N5Nb2Ta (001) (space group C2/m, #12) by r²SCAN -> surface energy σ 0.8 J m⁻²
Rb2K2ZrPo4 (space group Pbcn) by r²SCAN -> ΔHf -1.0 eV atom⁻¹
HgZnSn2Sb4 (space group I-4), (101) surface by r2SCAN+rVV10 -> surface energy σ 0.6 J m⁻²
CMnMo (101) (space group P2/m, #10) by r²SCAN -> work function φ 4.0 eV
YMn2CmO3Se2 (space group C222, #21) by r²SCAN -> largest local moment 6.33 μB, saturation magnetic polarisation Js 0.00 T, ferromagnetic stabilization energy relative to the lowest competing magnetic order -156 meV per magnetic atom
InRh2Sb (space group Pmn2_1, #31) by r²SCAN -> calculated density 9.80 g cm⁻³, energy relative to competing phases 80 meV/atom, cohesive energy 4.40 eV atom⁻¹, density of states at the Fermi level 0.47 per eV per atom
V12Si5O24 (space group C2) by r2SCAN+U -> total magnetic moment per atom 0.0 μ_B/atom
Ag2HfO5Ti (space group Cmm2, #35) by r²SCAN -> volume 14 Å³/atom
Ti2RuO6 (space group P42/mnm) by r2SCAN+U -> energy by which the lowest altermagnetic ordering is favored over its best non-AM competitor -6.4 meV per magnetic atom
CoInIrS4 (space group C2/m, #12) by r2SCAN+rVV10 -> total magnetic moment per atom 0.0 μ_B/atom
Al6CuFe2Pd3 (space group P4/mmm, #123) by r²SCAN -> rigidity modulus 76 GPa, Young's modulus (Y) 195 GPa
CuRhS2 (11-20) (space group P3m1, #156) by r²SCAN (remark: perhaps lowered by a distortion) -> surface energy σ 0.8 J m⁻²
TaOI2Br (space group C2/m) by a photovoltaic cell's simulation (drift-diffusion, with HSE06's gap and AMSET on r2SCAN's bands) -> PV cell efficiency (lamp illumination) 8 %, fill factor under lamp illumination 71 %, short-circuit responsivity under the lamp spectrum 145 mA/W, PV cell open circuit voltage under lamp irradiation 0.78 V
O4Pb2Ti (221) (space group P4_2/mbc, #135) by r2SCAN+rVV10 (remark: perhaps lowered by a distortion) -> surface energy σ 0.7 J m⁻²
Al4C2Ge (space group P2_1, #4) by r²SCAN -> volume 16 Å³/atom
Co3LiMgSn3 (space group P-3m1, #164) by r²SCAN -> ΔHf 0.0 eV atom⁻¹
Li2MnO6Si (space group P2_1/m, #11) by HSE06 -> calculated Eg^dir 2.67 eV, calculated density 3.45 g cm⁻³
NaFe3Pd2O9 (space group R-3c) by r2SCAN+U -> volume 11 Å³/atom
C2Mo3 (013) (space group Fddd, #70) by r²SCAN -> surface energy σ 1.7 J m⁻²
Cu3ScO6 (space group P63mc) by r²SCAN -> total magnetic moment per atom 0.0 μ_B/atom
Fe2VO5 (space group C2/c) by HSE06 -> ΔHf -2.0 eV atom⁻¹
HoCu2O4 (space group C2/c), double counting: following, kelvin: 600 by PBEsol+DMFT at 600 K, paramagnetic (remark: 4f levels left out; 4f moments left out) -> paramagnetic DMFT band gap 0.0 eV, max. long-lived local moment mz (DMFT, PM phase) 0.70 μB, maximum DMFT instantaneous local moment √⟨m_z²⟩ 0.91 μB
GaMgN5Sc2Zr (space group P3m1, #156) by r²SCAN -> B0 189 GPa
hexagonal close-packed Ba by r²SCAN -> ΔHf 0.0 eV atom⁻¹
CuF8Ta (space group P2_1/c, #14) by r2SCAN+rVV10 -> calculated Eg^dir 1.94 eV
CoO6SnY2 (space group P2_1/m, #11) by r2SCAN+U+rVV10 -> volume 12 Å³/atom
C16H2O6N16Se18S2 (space group P-1, #2) by HSE06+D3 -> ΔHf 0.2 eV atom⁻¹
Ga2P2Th3 (space group R-3m, #166) by HSE06 -> bulk modulus K at the HSE06 level 111 GPa, G_HSE06 67 GPa, Young's modulus calculated with HSE06 168 GPa
Al2O5Sn2 (space group P-1, #2) by r2SCAN+rVV10 -> volume 12 Å³/atom
BiCdNa (space group Pnma, #62) by r2SCAN+rVV10 -> calculated density 6.78 g cm⁻³, energy relative to competing phases 14 meV/atom, cohesive energy 1.99 eV atom⁻¹, density of states at the Fermi level 0.03 per eV per atom
BiCs3Te3 (210) (space group P2_13, #198) by r2SCAN+rVV10 (remark: perhaps lowered by a distortion) -> surface energy σ 0.2 J m⁻²
Bi14Fe12MoO42 (space group C2, #5) by r2SCAN+rVV10 -> calculated density 7.85 g cm⁻³, energy relative to competing phases 69 meV/atom, cohesive energy 4.70 eV atom⁻¹